DFT results

| formula | case | functional | remark | electric quadrupole coupling constant C_Q of the O-17 nucleus [MHz] |
|---|---|---|---|---|
| am-InGaZnO₄ | O atom (bonded to 1 Ga and 3 Zn; 2.98 Å from the defect) at an O vacancy (charge 0; the missing O was bonded to 2 Ga and 1 Zn; nearest metals In at 2.1 Å, Zn at 2.1 Å, Ga at 2.2 Å, Ga at 2.9 Å and In at 3.2 Å) | LAK on r²SCAN geometries | such values missed their lab check; a learned potential made the glass | -3.42 |